compound, space group, functional, result
Zr3O3N2, Cm, DFT-r2SCAN, elastic constant (C44) 108 GPa; elastic constant (C55) 81.9 GPa; elastic constant (C66) 32.0 GPa; elastic constant (C15) 6.3 GPa; elastic constant (C25) 2.8 GPa; elastic constant (C35) 0.7 GPa
C40H26Br2, C2, r2SCAN+rVV10, elastic constant (C11) 23.7 GPa; elastic constant (C12) 7.4 GPa; elastic constant (C13) 7.2 GPa; elastic constant (C22) 12.6 GPa; elastic constant (C23) 7.9 GPa; elastic constant (C33) 18.7 GPa
YMgScSe4, Imma, r2SCAN+rVV10, elastic constant (C44) 29.3 GPa; elastic constant (C55) 29.8 GPa; elastic constant (C66) 13.6 GPa
β-hafnium oxyphosphate, -, DFT-r2SCAN, elastic constant (C11) 297 GPa; elastic constant (C12) 60.4 GPa; elastic constant (C13) 74.6 GPa; elastic constant (C22) 321 GPa; elastic constant (C23) 164 GPa; elastic constant (C33) 319 GPa
Sc6As2S, C2/m, DFT-r2SCAN, elastic constant (C44) 68.5 GPa; elastic constant (C55) 52.2 GPa; elastic constant (C66) 75.2 GPa; elastic constant (C15) -10.1 GPa; elastic constant (C25) -6.8 GPa; elastic constant (C35) 17.9 GPa
ZnGaAl14, Amm2, DFT-r2SCAN, elastic constant (C44) 37.5 GPa; elastic constant (C55) 29.7 GPa; elastic constant (C66) 31.1 GPa
MgNiRhO4, Imma, r2SCAN+U, elastic constant (C11) 249 GPa; elastic constant (C12) 107 GPa; elastic constant (C13) 139 GPa; elastic constant (C22) 274 GPa; elastic constant (C23) 145 GPa; elastic constant (C33) 221 GPa
Ca2PdZn2, Immm, DFT-r2SCAN, elastic constant (C11) 104 GPa; elastic constant (C12) 68.5 GPa; elastic constant (C13) 25.5 GPa; elastic constant (C22) 81.7 GPa; elastic constant (C23) 21.2 GPa; elastic constant (C33) 78.3 GPa